DFT results

Compound & Symmetry & Functional & Electron mass (along c) [m_e] & Electron mass (at 5° from [1−10]) [m_e] & Electron mass (at 7° from [110]) [m_e] \\
\hline
Ca$_2$MoO$_6$Ti & P-1 & r2SCAN+U & 1.5 & 4.5 & 5.3 \\